Simulation summary

RhPdP in Pnma by r²SCAN → wavelength of the reflectance dip 520 nm, reflectance R(λ$_{dip}$) 45 %
Co$_{4}$Al$_{3}$Ge in Pmmm by r²SCAN → ρλ along the worst axis 20.4 ×10⁻¹⁶ Ω m²
Cs$_{2}$NiFeS$_{4}$ in Fddd by r2SCAN+rVV10 → effective mass of electrons 2.10 m0
Ti2Ta2Co in I4/mmm by r²SCAN → interband part of Im ε(ω) at a photon energy of 3 eV 17, interband part of Im ε(ω) at a photon energy of 5 eV 11
W6Mo in R-3 by r²SCAN → interband part of Im ε(ω) at a photon energy of 0.5 eV 22, interband part of Im ε(ω) at a photon energy of 0.75 eV 28, interband part of Im ε(ω) at a photon energy of 1 eV 21, interband part of Im ε(ω) at a photon energy of 1.25 eV 17, interband part of Im ε(ω) at a photon energy of 1.5 eV 19, interband part of Im ε(ω) at a photon energy of 2 eV 26
La$_{2}$Ni$_{3}$CuGe$_{4}$ in P$\bar{4}$m2 by r²SCAN → interband part of Im ε(ω) at a photon energy of 3 eV 11, interband part of Im ε(ω) at a photon energy of 5 eV 9.6
LiSbO$_{3}$ in Pnna by HSE → computed bandgap 4.3 eV
Pt$_{2}$In$_{3}$ in P$\bar{3}$m1 by r²SCAN → wavelength of the reflectance dip 490 nm, reflectance R(λ$_{dip}$) 51 %
K(HF)(H$_{2}$PO$_{4}$) in P2$_{1}$/c by r²SCAN → elastic constant C$_{44}$ 14.3 GPa, elastic constant C$_{55}$ 12.5 GPa, elastic constant C$_{66}$ 11.8 GPa, elastic constant C$_{15}$ -4.0 GPa, elastic constant C$_{25}$ -7.9 GPa, elastic constant C$_{35}$ 1.8 GPa
YMg$_{2}$Co in P$\bar{1}$ by r²SCAN → mean Bader charge on yttrium atoms 1.34 e, mean Bader charge on magnesium atoms 0.72 e, mean Bader charge on cobalt atoms -2.67 e
TlBiCoF$_{6}$ in P3 by HSE → computed smallest direct gap 4.90 eV, computed energy gap including spin-orbit interaction 4.22 eV
Fr$_{2}$TlCrF$_{6}$ in Fm$\bar{3}$m by r2SCAN+U → V$_{zz}$(Fr) 0.00 ×10²¹ V/m², V$_{zz}$(Tl) 0.00 ×10²¹ V/m², V$_{zz}$(Cr) 0.00 ×10²¹ V/m², V$_{zz}$(F) 8.22 ×10²¹ V/m², asymmetry parameter of the electric field gradient at F 0.00
Ca$_{4}$AgBi in C2/c by r²SCAN → d$_{NN}$(Ca–Ag) 3.07 angstrom, d$_{NN}$(Ca–Bi) 3.25 angstrom
NbP$_{2}$NCl$_{12}$ in C2/c by r2SCAN+rVV10 → effective mass of electrons 12.00 m0
Rh4Si3As in Pm by r²SCAN → Drude plasma frequency 3.40 eV, rms band velocity at the Fermi level 5.84 ×10⁵ m/s, ρ·λ 26.5 ×10⁻¹⁶ Ω m², minimum plasma energy ħω_p 1.65 eV, maximum plasma frequency 5.16 eV, product of bulk resistivity and mean free path (ρ$_{0λ}$) along the optimal axis 12.4 ×10⁻¹⁶ Ω m²
Rb$_{6}$SrCl$_{8}$ in Fm$\bar{3}$m by r2SCAN+rVV10 → E$_{hull}$ 24 meV atom⁻¹, atomization energy per atom 3.56 eV per atom, theoretical density 2.64 g/cc
KBa2USe5 in Immm by r2SCAN+rVV10 → m$_{e}$*[100] 3.8 m0, electron effective mass m$_{e}$* along the c direction 6.0 m0, conduction-band effective mass along b 11 m0
ordered Sr$_{1.5}$Ca$_{0.5}$MnTiO$_{6}$ in Cmm2 by r2SCAN+U → net spin moment 0.1 μB per atom
BaRhV$_{2}$O$_{8}$ in P$\bar{3}$ by r²SCAN → V$_{zz}$(V) 1.65 ×10²¹ V/m², asymmetry parameter of the electric field gradient at V 0.00, magnitude of e²qQ/h at the V site 2.07 MHz, highest nuclear quadrupole resonance frequency of vanadium 0.445 MHz
LiAcCd2O4 in Cmcm by r²SCAN → V/N 13 Å^3/atom
TaZn$_{8}$ in I4/mmm by r²SCAN → N(E$_{F}$) with SOC 0.40 per eV per atom, cohesive energy including spin-orbit coupling 2.11 eV per atom
SrGeO$_{3}$ in Pm$\bar{3}$m by r²SCAN → mean Bader charge on strontium atoms 1.62 e, mean Bader charge on germanium atoms 2.58 e, mean Bader charge on oxygen atoms -1.40 e
SrPtAu in Imma by r²SCAN → V/N 21 Å^3/atom
Sr$_{2}$Pd$_{4}$InGe$_{3}$ in P$\bar{4}$m2 by r²SCAN → V$_{zz}$(Sr) 1.63 ×10²¹ V/m², asymmetry parameter of the electric field gradient at Sr 0.54, magnitude of e²qQ/h at the Sr site 12.1 MHz, highest nuclear quadrupole resonance frequency of strontium 1.96 MHz, V$_{zz}$(In) -6.74 ×10²¹ V/m², asymmetry parameter of the electric field gradient at In 0.00